formula, space group, functional, result
PuZn2, Fd-3m, r2SCAN, mean Bader atomic volume of plutonium 22.4 Å3; mean Bader atomic volume of zinc 17.0 Å3
FeGeV, Ima2, r2SCAN, mean Bader atomic volume of vanadium 10.6 Å3; mean Bader atomic volume of iron 12.3 Å3; mean Bader atomic volume of germanium 16.8 Å3